SevenNet-l3i5 (machine-learned potential) run on MgZnCl4 [Cmmm] (remark: without LO-TO splitting) finished: highest optical phonon frequency at Γ = 315 1/cm
DFT (LDA) run on cubic dicobalt phosphide [Fm-3m, no. 225], on the lattice of Ir2P finished: magnetization M = 0.0 μ_B/atom